First-principles data

formula	symmetry	case	method	remark	result
monoclinic Hf2 Ir1 Si4 Ti1	Pm, no. 6	-	LDA (VWN)	-	electronic DOS in a window of about ±0.4 eV centered on the Fermi energy 0.479 states/eV per atom
triclinic Ge1 Na4 O8 Sn1 Zn2	P-1, no. 2	-	DFT-LDA	doubtful	directionally averaged hole effective mass (harmonic mean) 1.944 m_0
silicon	-	(001)-oriented surface, 9.5 Å film with H-terminated surfaces	DFT (PBEsol)	-	γ (relative to bulk and molecular H2) 0.494 J/m²
monoclinic Al12 As9 P1 Sb2	Pm, no. 6	-	PBE+D3	doubtful: it includes the strain energy of another functional's geometry	mixing energy relative to Al4As3Sb and Al4As3P in the Pmm2 structure 4.237 meV per atom